{"compound": "NO at the mono-Cl-terminated Si(111) surface, one Cl per topmost Si", "system": "coverage 0.87 per nm², reacted: its N on 2 Si, its O on 1 Si, inserted into a surface bond, and in the surface 1 Si-Si bond opened", "method": "rev-vdW-DF2//r2SCAN+rVV10", "remark": "not checked against measurements; other products may be lower", "reactive adsorption energy E_ads vs. gas-phase adsorbate (more negative = stronger binding) [eV]": -0.18}
{"compound": "InMe3 adsorbed on GaN(10-10), with one OH on each top Ga and one H on each top N", "system": "coverage 1.01 per nm², reacted: split into InC2H7O (with OH from the surface, on O) and CH3 (on Ga), 1 In-C bond opened", "method": "r2SCAN+rVV10", "remark": "not checked against measurements; other products may be lower", "reactive adsorption energy E_ads vs. gas-phase adsorbate (more negative = stronger binding) [eV]": -1.40}
{"compound": "MoCl5 on a fluorinated β-Ga2O3(010) slab with 2.9 terminal and 8.7 bridging F per square nanometre", "system": "coverage 0.73 per nm², reacted: split into MoFCl4 (with F from the surface, on F and Ga) and Cl (on Ga), 1 Mo-Cl bond opened", "method": "RPBE-D3//r2SCAN+rVV10", "remark": "not checked against measurements; the surface is metastable, as it has a lower form; other products may be lower", "reactive adsorption energy E_ads vs. gas-phase adsorbate (more negative = stronger binding) [eV]": -1.50}